{"compound": "B2 cesium chloride", "system": "under an applied pressure of 4.5 GPa", "method": "PET-OMAD-S (machine-learned potential)", "longitudinal sound velocity vl (polycrystalline) [km/s]": 3.695, "transverse sound velocity vt of the polycrystalline aggregate [km/s]": 2.038, "θD from elastic constants [K]": 221.4, "experimental value": "CsCl (CsCl type, Pm-3m) at ambient pressure: longitudinal speed of sound = 2.809 km/s (298 K, Hill average from single-crystal constants, ultrasonic pulse), transverse speed of sound = 1.594 km/s (286 K, Hill average from single-crystal constants, ultrasonic pulse); CsCl (Pm-3m) at ambient pressure: Debye temperature = 168 K"}
{"compound": "half-Heusler TiCoAs", "space_group": "F-43m", "method": "PET-OMat-S+D3(BJ) (machine-learned potential)", "longitudinal sound velocity vl (polycrystalline) [km/s]": 6.449, "transverse sound velocity vt of the polycrystalline aggregate [km/s]": 3.577, "θD from elastic constants [K]": 490.2}
{"compound": "layered α-lithium aluminate", "system": "+2.25% shear deformation between [0001] and [1-100]", "method": "PBEsol", "longitudinal sound velocity vl (polycrystalline) [km/s]": 9.246, "transverse sound velocity vt of the polycrystalline aggregate [km/s]": 5.617, "θD from elastic constants [K]": 921.4, "experimental value": "unstrained LiAlO2 (phase not stated): Debye temperature = 676 K (calorimetric, low-temperature heat capacity)"}
{"compound": "zinc-blende InP", "space_group": "F-43m", "system": "+1.5% biaxial strain in the (111) plane", "method": "PBEsol", "longitudinal sound velocity vl (polycrystalline) [km/s]": 4.691, "transverse sound velocity vt of the polycrystalline aggregate [km/s]": 2.614, "θD from elastic constants [K]": 292.6, "experimental value": "unstrained InP (cubic, F-43m): Debye temperature = 420 K (300 K); unstrained InP (zincblende, F-43m): longitudinal speed of sound = 5.13 km/s (300 K), transverse speed of sound = 3.1 km/s (300 K)"}